First-principles data

According to DFT (r2SCAN), LaCu2Al (R-3m) has a closest Cu–Al contact distance of 2.50 Å and a closest La–Cu contact distance of 2.96 Å. According to r²SCAN+rVV10, N2TeSe2 (C2/m, No. 12) has a minimum N–N interatomic distance of 1.09 Å and a closest Te–Se contact distance of 2.81 Å. According to DFT (r2SCAN), Li2BaSnS4 (I-42m) has a closest Sn–S contact distance of 2.40 Å, a closest Li–S contact distance of 2.54 Å and a closest Ba–S contact distance of 3.19 Å. At the r²SCAN+rVV10 level, Bi2PdF8 (C2/m, No. 12) shows a closest Pd–F contact distance of 2.22 Å and a closest Bi–F contact distance of 2.25 Å. At the r²SCAN+rVV10 level, CeY2In3Te6 (C2/m, No. 12) shows a closest Y–Te contact distance of 3.09 Å, a closest Ce–Te contact distance of 3.18 Å and a closest In–Te contact distance of 3.34 Å. According to r²SCAN+rVV10, Sn5GeSb4 (I4/mmm, No. 139) has a closest Sn–Ge contact distance of 2.85 Å and a closest Sn–Sb contact distance of 3.02 Å. According to DFT (r2SCAN), ScAg3In (Cmcm, No. 63) has a minimum Ag–Ag interatomic distance of 2.83 Å, a closest Sc–Ag contact distance of 2.89 Å and a closest Ag–In contact distance of 2.91 Å. At the DFT (r2SCAN) level, Zr3CoNiPdAl3 (P-6) shows a closest Ni–Al contact distance of 2.44 Å, a closest Zr–Co contact distance of 2.65 Å and a closest Pd–Al contact distance of 2.70 Å. According to DFT (r2SCAN), SrInIO6 (P-31c, No. 163) has a closest I–O contact distance of 1.89 Å, a closest In–O contact distance of 2.17 Å and a closest Sr–O contact distance of 2.54 Å. According to r²SCAN+U, Tl2Ba2Ca3Cu4O12 (I4/mmm) has a closest Cu–O contact distance of 1.93 Å, a closest Tl–O contact distance of 1.98 Å, a closest Ca–O contact distance of 2.47 Å and a closest Ba–O contact distance of 2.72 Å. According to r²SCAN+rVV10, PaS4I (P21/m, No. 11) has a minimum S–S interatomic distance of 2.08 Å, a closest Pa–S contact distance of 2.71 Å and a closest Pa–I contact distance of 2.99 Å. At the r²SCAN+rVV10 level, K4AgAt3 (Cmmm, No. 65) shows a closest K–Ag contact distance of 3.51 Å and a closest K–At contact distance of 3.56 Å. At the DFT (r2SCAN) level, PaIO6 (R-3) shows a closest I–O contact distance of 1.87 Å and a closest Pa–O contact distance of 2.16 Å. At the r²SCAN+rVV10 level, Rb2Hg2CrBr4 (I4/mmm, No. 139) shows a closest Cr–Br contact distance of 2.53 Å, a closest Hg–Cr contact distance of 2.87 Å and a closest Rb–Br contact distance of 3.58 Å. At the DFT (r2SCAN) level, Sr3Pt4As4 (Immm) shows a closest Pt–As contact distance of 2.44 Å, a closest Sr–Pt contact distance of 3.19 Å and a closest Sr–As contact distance of 3.28 Å. At the DFT (r2SCAN) level, Sm3NS3 (Pnma, No. 62) shows a closest Sm–N contact distance of 2.23 Å and a closest Sm–S contact distance of 2.78 Å.